First-principles data

| formula | symmetry | functional | remark | mixing enthalpy with respect to P3m1 TaSi₃C₄ and P3m1 ZrSi₃C₄ [meV/atom] |
|---|---|---|---|---|
| ZrTa2Si9C12 | P31m | WC | doubtful: it includes the strain energy of another functional's geometry | -0.980 |